Calculated properties

| crystal | symmetry | case | method | remark | result |
|---|---|---|---|---|---|
| LaSi2Sr | Pmc21 | - | r2SCAN | - | heat of formation -0.64 eV/atom |
| Ag3Te4V | P-43m | - | LDA | - | lowest zone-centre optic mode frequency (negative when imaginary) 38.52 cm⁻¹ |
| FeNSr | P4/nmm | - | PBEsol | - | compression modulus 78 GPa |
| CrFeTa2 | Fm-3m | biaxially strained by +3% in the (001) plane | PET-OMat-S (machine-learned potential) | without LO-TO splitting | highest Γ-point phonon frequency 280 cm⁻¹ |
| As2Cr | P63/mmc | - | PBEsol | without LO-TO splitting | highest Γ-point phonon frequency 405 cm⁻¹ |
| In4Se3S | R3m | - | LDA | - | heat of formation -0.53 eV/atom |
| Br4CsIn2Tl | P2/m | - | HSE06 | - | calculated band-gap energy 2.81 eV |
| BaCa2I6 | R-3m | on the lattice of BaPb2I6 | HSE06 | - | calculated band-gap energy 4.06 eV |
| BaCaGa2Zn2 | P-3m1 | - | PET-OMat-S (machine-learned potential) | - | heat of formation -0.39 eV/atom |
| half-Heusler TiIrSb | F-43m | +1.2% uniaxial strain along [110] | PET-OMAD-S+D3(BJ) (machine-learned potential) | - | ΔE vs. the undeformed cell 1.042 meV per atom; uniaxial stress σ (positive in tension) 1.464 GPa |
| L12 Rh3Zr | - | biaxially strained by +1.2% in the (111) plane | PBEsol | - | electronic density of states near the Fermi level (within about 0.2 eV) 0.904 states/eV per atom; mean magnitude of the group velocity on the Fermi surface 4.282 10⁵ m/s; ΔE vs. the undeformed cell 6.547 meV per atom; avg. in-plane stress (+ = tension) 5.665 GPa |
| In3SSeTe | P3m1 | - | rev-vdW-DF2 | - | mean atomic volume 26.3 A^3/atom |
| Pb2Se4SrTl2 | C2/m | - | PBEsol | without LO-TO splitting | highest Γ-point phonon frequency 167 cm⁻¹ |
| Al3As2CuTe2 | P-4m2 | - | BEEF-vdW | without LO-TO splitting | highest Γ-point phonon frequency 363 cm⁻¹ |
| BiLiRb2 | Cmcm | biaxially strained by -1% in the (001) plane | PET-OMat-S (machine-learned potential) | without LO-TO splitting | highest Γ-point phonon frequency 396 cm⁻¹ |
| Hg4S5Zn | I-4m2 | under uniaxial strain of +1% in the [100] direction, other dimensions fixed | Hartree-Fock | - | ΔE vs. the undeformed cell 0.787 meV per atom; uniaxial stress σ (positive in tension) 0.954 GPa |
| BaKO6Ta2 | Fm-3m | - | PET-OMat-S (machine-learned potential) | - | lowest zone-centre optic mode frequency (negative when imaginary) 123.6 cm⁻¹ |
| As4B4InP | I-4 | - | EV93 | - | ⟨ε_∞⟩ 11.45; directionally averaged long-wavelength refractive index 3.383 |
| ErPtSb | F-43m | - | r2SCAN | - | mean atomic volume 23.4 A^3/atom |
| Cd2GeSb4Si | I-4 | - | WC | - | heat of formation 0.11 eV/atom |
| AgAt2Li | P3m1 | - | PET-MAD-S 1.6 (machine-learned potential) | - | mean atomic volume 37.5 A^3/atom |
| Br6CdInRb | P312 | same cell size and shape as RbCdInCl6 | r2SCAN | - | calculated band-gap energy 3.34 eV |
| Mg4ScSr | F-43m | +0.8% uniaxial deformation along [110] | WC | - | mean atomic volume 26.4 A^3/atom |
| AlLi8 | I4/mmm | - | r2SCAN | - | calculated band-gap energy 0.00 eV |